Calculated properties

Crystal	Symmetry	Case	Method	Remark	Result
tetragonal La5AuTe4	#139	(001) surface	the study of adsorption in HSE06 (starting from r2SCAN+rVV10's structures)	-	O adsorption energy (HSE06) -1.12 eV; S adsorption energy (HSE06) -1.38 eV; HSE06 adsorption energy difference ΔE_O* − ΔE_S* 0.258 eV
orthorhombic zinc germanium dinitride	#33	(010) surface	the study of adsorption in HSE06 (starting from r2SCAN+rVV10's structures)	-	O adsorption energy (HSE06) 2.36 eV; S adsorption energy (HSE06) -0.18 eV; HSE06 adsorption energy difference ΔE_O* − ΔE_S* 2.54 eV
Mg2CdTeSe2	Cmc21	(110) surface	the study of adsorption in HSE06 (starting from r2SCAN+rVV10's structures)	-	O adsorption energy (HSE06) 1.08 eV; S adsorption energy (HSE06) 0.45 eV; HSE06 adsorption energy difference ΔE_O* − ΔE_S* 0.63 eV
monoclinic YZr4N4	#12	(31-2) surface	the study of adsorption in HSE06 (starting from r2SCAN's structures)	-	O adsorption energy (HSE06) -2.692 eV
tetragonal BeSiP2	#122	(110) surface	the study of adsorption in HSE06 (starting from r2SCAN's structures)	-	O adsorption energy (HSE06) 0.10 eV; S adsorption energy (HSE06) -0.12 eV; HSE06 adsorption energy difference ΔE_O* − ΔE_S* 0.22 eV
C11b tungsten silicide	-	(110) surface	the study of adsorption in HSE06 (starting from r2SCAN's structures)	-	O adsorption energy (HSE06) -0.661 eV
tetragonal Hf4TiC5	#87	(001) surface	the study of adsorption in HSE06 (starting from r2SCAN's structures)	-	O adsorption energy (HSE06) 0.062 eV
orthorhombic HfWSi	#62	(210) surface	the study of adsorption in HSE06 (starting from r2SCAN's structures)	-	O adsorption energy (HSE06) -1.97 eV
orthorhombic MgZn2Se3	#44	(010) surface	the study of adsorption in HSE06 (starting from r2SCAN+rVV10's structures)	-	O adsorption energy (HSE06) 2.03 eV; S adsorption energy (HSE06) 0.95 eV; HSE06 adsorption energy difference ΔE_O* − ΔE_S* 1.083 eV
Cd2GeP4	Pnma	(001) surface	the study of adsorption in HSE06 (starting from r2SCAN's structures)	-	O adsorption energy (HSE06) 0.16 eV
rhombohedral CdAlSbTe	#160	(11-20) surface	the study of adsorption in HSE06 (starting from r2SCAN+rVV10's structures)	-	O adsorption energy (HSE06) -0.02 eV; S adsorption energy (HSE06) -0.33 eV; HSE06 adsorption energy difference ΔE_O* − ΔE_S* 0.31 eV
HfRhGa	P-62m	(11-21) surface	the study of adsorption in HSE06 (starting from r2SCAN's structures)	on one of two sides that nearly tie	O adsorption energy (HSE06) -1.872 eV
Ti3Nb2Mo	P21/m	(10-1) surface	the study of adsorption in HSE06 (starting from r2SCAN's structures)	-	O adsorption energy (HSE06) -2.928 eV
hexagonal Hf4AlC3	#194	(0001) surface	the study of adsorption in HSE06 (starting from r2SCAN's structures)	-	O adsorption energy (HSE06) -3.592 eV
Ti3N2	R-3c	(11-23) surface	the study of adsorption in HSE06 (starting from r2SCAN's structures)	-	O adsorption energy (HSE06) -2.686 eV
FeSi-type RuGe	-	(110) surface	the study of adsorption in HSE06 (starting from r2SCAN+rVV10's structures)	-	O adsorption energy (HSE06) 0.13 eV; S adsorption energy (HSE06) -2.08 eV; HSE06 adsorption energy difference ΔE_O* − ΔE_S* 2.21 eV
HgBeTe2	I-42d	(102) surface	the study of adsorption in HSE06 (starting from r2SCAN's structures)	-	O adsorption energy (HSE06) 0.72 eV; S adsorption energy (HSE06) 0.38 eV; HSE06 adsorption energy difference ΔE_O* − ΔE_S* 0.35 eV
rhombohedral Ti8C4N	#166	(01-12) surface	the study of adsorption in HSE06 (starting from r2SCAN's structures)	-	O adsorption energy (HSE06) -3.662 eV
orthorhombic calcium tetraboride (CaB4)	#62	(210) surface	the study of adsorption in HSE06 (starting from r2SCAN's structures)	-	O adsorption energy (HSE06) -2.32 eV; S adsorption energy (HSE06) -2.05 eV; HSE06 adsorption energy difference ΔE_O* − ΔE_S* -0.268 eV
Zr5GeSb3	P63/mcm	(10-10) surface	the study of adsorption in HSE06 (starting from r2SCAN's structures)	-	O adsorption energy (HSE06) -2.252 eV
monoclinic AgAuTe	#12	(20-1) surface	the study of adsorption in HSE06 (starting from r2SCAN's structures)	-	O adsorption energy (HSE06) 2.45 eV; S adsorption energy (HSE06) 0.79 eV; HSE06 adsorption energy difference ΔE_O* − ΔE_S* 1.666 eV
monoclinic CaAu2Al3	#12	(11-3) surface	the study of adsorption in HSE06 (starting from r2SCAN's structures)	-	O adsorption energy (HSE06) -2.09 eV
monoclinic YBiS3	#11	(001) surface	the study of adsorption in HSE06 (starting from r2SCAN+rVV10's structures)	-	O adsorption energy (HSE06) 1.57 eV; S adsorption energy (HSE06) 1.11 eV; HSE06 adsorption energy difference ΔE_O* − ΔE_S* 0.47 eV
tetragonal AgCu2AsTe4	#121	(102) surface	the study of adsorption in HSE06 (starting from r2SCAN's structures)	-	O adsorption energy (HSE06) 1.50 eV; S adsorption energy (HSE06) 0.07 eV; HSE06 adsorption energy difference ΔE_O* − ΔE_S* 1.43 eV